Within r²SCAN, Si substituting for Ni at the metastable form of the coincidence interface of Si-terminated NiSi2(111) with O-terminated α-quartz SiO2(0001) (substituting on the most open Ni site, one antisite atom per 0.88 nm², matched at 7:4 surface cells, rotated by 19.1°, SiO2 strained by 2.4% and 2.4%) (remark: not checked against measurements; an idealized interface, with no sites tried inside the SiO2; the partner has distorted; the clean interface may be only metastable) is found to have an impurity segregation energy with respect to a substitutional lattice site in bulk NiSi₂ (negative if bound) of -2.88 eV.
B substituting for Si at the Σ5 (210)[001] symmetric tilt grain boundary in fluorite NiSi2 (one solute atom per 1.30 nm²) was studied in PBEsol (remark: not checked against measurements; the solute relaxes over 1 Å off that site), where its minimum segregation energy over all sites, relative to a substitutional site in bulk NiSi₂ (negative if bound) equals -0.90 eV.